First-principles data

K₃P₇S₁₉ in P1 was studied in r²SCAN+rVV10, where its mean atomic volume equals 24 Å³ per atom.
LaIrC₂ in Cc was studied in DFT-r2SCAN, where its mass per unit volume equals 9.68 g cm⁻³, its E_coh equals 6.99 eV atom⁻¹ and its N(EF) equals 0.15 per eV per atom.
Within DFT-HSE06, FeScF₆ in Fm3̄m is found to have a largest site-resolved magnetic moment of 4.15 μ_B and a magnetic polarization J of 0.00 T.
Within DFT-r2SCAN, NdMg₄Pt₃In in Amm2 is found to have a ΔEf of -0.8 eV atom⁻¹.